r2SCAN meta-GGA predicts that neutral C at an interstitial site in tetragonal VNi2Zn [P4/mmm] (32-atom cell, from the pure elements) has a formation energy of 0.00 eV.
DFT (PBEsol) predicts that a neutral Ti vacancy defect (next to 6 N) in trigonal Ti3GaCN [P-3m1] (48-atom cell, from the pure elements) has a formation energy of 3.65 eV.
rVV10 gives a neutral S vacancy defect (next to 3 Pb) in trigonal PbSnS2 [P3m1] (36-atom cell, from the pure elements) a formation energy of 2.20 eV.
MS-B86bl predicts that a neutral Sn vacancy defect in rhombohedral SnGe6Si [R3] (32-atom cell, from the pure elements) (remark: doubtful: it includes the strain energy of another functional's geometry) has a formation energy of 1.67 eV.
TM predicts that a neutral Mg vacancy defect in rhombohedral Sr3MgAl8 [R3m] (48-atom cell, from the pure elements) (remark: doubtful: it includes the strain energy of another functional's geometry) has a formation energy of 1.02 eV.
r2SCAN+D4 gives a neutral Li vacancy defect (site 3 of 3) in monoclinic Li3LuBr6 [C2] (30-atom cell, from the pure elements) a formation energy of 4.48 eV.
optB88-vdW gives a neutral Ir vacancy defect in tetragonal MgScIrPt [P4mm] (32-atom cell, from the pure elements) (remark: doubtful: it includes the strain energy of another functional's geometry) a formation energy of 1.64 eV.
DFT (PBEsol) gives a neutral S vacancy (site 4 of 6) in Cd7S6Se [R3m] (42-atom cell, from the pure elements) a formation energy of 2.75 eV.
optB88-vdW gives neutral C at an interstitial site in trigonal Pd6Sn2P [P31m] (27-atom cell, from the pure elements) (remark: doubtful: it includes the strain energy of another functional's geometry) a formation energy of 3.79 eV.
r2SCAN meta-GGA gives a neutral As vacancy (site 2 of 5) in In6GaN2As5 [R3m] (42-atom cell, from the pure elements) a formation energy of 1.75 eV.
rVV10 predicts that a neutral Te vacancy defect (site 2 of 5) in triclinic Bi2Sb4Se4Te5 [P1] (30-atom cell, from the pure elements) has a formation energy of 1.67 eV.
DFT (PBEsol) predicts that a neutral O vacancy defect (site 1 of 7) in monoclinic LiCrP2O7 [P21] (44-atom cell, from the pure elements) has a formation energy of 4.33 eV.